Compound	Symmetry	Case	Functional	Remark	Computed band gap E_g [eV]	lab value
CuGe₂P₃	Imm2	-	hybrid DFT (HSE06)	doubtful	0.3	CuGe2P3 (phase not stated): band gap = 0.9 eV (298 K)
ordered In₀.₅Al₀.₅P₀.₅As₀.₅ (010) surface	Cm	4.1 Å thick	hybrid DFT (HSE06)	-	2.6	-
NaPbIrH₆ (110) surface	F4̄3m	7.8 Å thick	hybrid DFT (HSE06)	-	2.7	-
Sc₅SiSe₄S	C2/m	-	OFR2	-	0.0	-
YPd₆Sb	P4/mmm	-	AM05	-	0.0	-
Pb₃S₂Br₂ (001) surface	C2/m	7.6 Å thick	sX-LDA	-	2.1	-
Ca₄SnP (101) surface	P4/mmm	12.3 Å thick	HISS+SOC	-	0.0	-
Ti₂Ge (001) surface	I4/mmm	21.4 Å thick	hybrid DFT (HSE06)	-	0.0	-